formula & symmetry & system & functional & remark & result \\
\hline
La3Sn4 & Cmcm, no. 63 & -2.25% axial strain in the [010] direction & r2SCAN+SOC & - & D(E) averaged from about 0.4 eV below to about 0.4 eV above EF 0.449 states/eV per atom \\
C14 TiMn2 & - & - & PBEsol & - & D(E) averaged from about 0.4 eV below to about 0.4 eV above EF 1.293 states/eV per atom \\
La2YTi3O9 & P4/mmm, no. 123 & - & LDA & - & D(E) averaged from about 0.4 eV below to about 0.4 eV above EF 0.351 states/eV per atom \\
ordered Hf0.125Ti0.875Si & Pm, no. 6 & - & WC & - & D(E) averaged from about 0.4 eV below to about 0.4 eV above EF 0.402 states/eV per atom \\
Os2P3C & Pmn21 & at 8 GPa & r2SCAN & - & D(E) averaged from about 0.4 eV below to about 0.4 eV above EF 0.288 states/eV per atom \\
Al7N4P3 & R3m, no. 160 & - & PBEsol & - & D(E) averaged from about 0.4 eV below to about 0.4 eV above EF 0.111 states/eV per atom \\
ZrVO4 & Pmc21, no. 26 & - & r2SCAN & - & D(E) averaged from about 0.4 eV below to about 0.4 eV above EF 0.129 states/eV per atom; spin polarization near EF 99.25 %; largest single-site spin moment (m_max) 0.778 μ_B \\
Pd2CuIn & P3m1, no. 156 & lattice fixed to that of Ag2CuIn & PBEsol & doubtful & D(E) averaged from about 0.4 eV below to about 0.4 eV above EF 0.766 states/eV per atom \\
CrOsO6 & P4/mbm, no. 127 & +0.5% (001) biaxial strain & r2SCAN & - & D(E) averaged from about 0.4 eV below to about 0.4 eV above EF 0.423 states/eV per atom; E_strain 0.373 meV/atom; average of the two in-plane principal stresses (tension taken as positive) 1.378 GPa \\
ordered PbCd1.5Zn0.5Se3 & P4/mmm, no. 123 & under an applied pressure of 1.5 GPa & r2SCAN & - & D(E) averaged from about 0.4 eV below to about 0.4 eV above EF 0.116 states/eV per atom \\
HfZr2Nb2O10 & R-3m, no. 166 & +2% (0001) biaxial strain & vdW-DF-C09 & doubtful & D(E) averaged from about 0.4 eV below to about 0.4 eV above EF 0.511 states/eV per atom \\
RuCoSi4 & R-3m, no. 166 & under an applied pressure of 16 GPa & PBEsol & - & D(E) averaged from about 0.4 eV below to about 0.4 eV above EF 0.355 states/eV per atom \\